Formula, Symmetry, Theory, Debye temperature derived from elastic moduli [K]
LiAgSc2Se3Te, P1, DFT (PBEsol), 141.2
monoclinic Pd₆AgAu₃Sb₂, "Cm, No. 8", DFT (PBEsol), 205.1
Mg2NaAlTe4, I-42m, DFT (PBEsol), 158.6
rhombohedral KHSe, "R3m, No. 160", optPBE-vdW, 171.8
monoclinic RbNa₂Sc₃Se₆, "Cm, No. 8", DFT (PBEsol), 267.2
tetragonal Sn₃CGe₂, "I4̄m2, No. 119", DFT (PBEsol), 273.6
trigonal NaPbTlBr₆, "P312, No. 149", DFT (PBEsol), 100.5
Cu3In2ScO6, C2/m, DFT (PBEsol), 360.4
Na2SrAsF, P4/mmm, DFT-LDA, 362.5
SnPbSi2O8, P2/m, DFT (PBEsol), 598.8
rhombohedral La₂IrTe, "R3̄m, No. 166", DFT (PBEsol), 205.4
orthorhombic K₂AuBi, "Cmcm, No. 63", DFT-LDA, 122.3
Sc2ZnTiO6, R-3, DFT (PBEsol), 574.6
monoclinic Zr₄Ga₃Si₅, "Cm, No. 8", DFT (PBEsol), 506.1
MoSi2-type Ti₂Pd, -, r2SCAN meta-GGA, 410.1
trigonal KNaAsH, "P3m1, No. 156", vdW-DF2, 201.5